Crystal & System & Method & Remark & Isotropic ⁶⁷Zn hyperfine coupling [MHz] & Principal ⁶⁷Zn hyperfine value (smallest in size) [MHz] & Principal ⁶⁷Zn hyperfine value (middle in size) [MHz] & Principal ⁶⁷Zn hyperfine value (largest in size) [MHz] \\
\hline
amorphous InGaZnO$_4$ with a low mass density of 5.53 g cm⁻³ & Zn atom (neighbours O at 1.85, 1.90 and 1.93 Å; nearest metal Ga at 3.01 Å; 2.41 Å from the defect) at an O vacancy with one H 2.4 Å away (charge 0; as H on metal; the missing O was bonded to 2 In and 1 Zn; the metals nearest to the vacant site are In at 1.9 Å, In at 2.3 Å, Zn at 2.4 Å, In at 3.2 Å and Zn at 3.3 Å) & HSE06 on r²SCAN geometries & not checked against measurements; a learned potential made the glass; the isotropic part lacks core polarization; this form is never the stable one in HSE06 & 2.0 & 0.5 & 1.2 & 4.3 \\
amorphous gallium zinc oxide with an atomic Ga:Zn ratio of 1:1 & Zn atom (neighbours O at 1.90, 1.99, 2.01 and 2.07 Å; nearest metal Zn at 2.81 Å; 4.48 Å from the defect) at an O vacancy holding one H (charge 0; as H on metal; the missing O was bonded to 2 Ga and 1 Zn; nearest metals Ga at 1.8 Å, Ga at 1.8 Å, Ga at 3.5 Å, Zn at 3.6 Å and Zn at 3.6 Å) & HSE06 on r²SCAN geometries & not checked against measurements; a learned potential made the glass; the isotropic part lacks core polarization; this form is never the stable one in HSE06 & 12.6 & 11.9 & 12.2 & 13.7 \\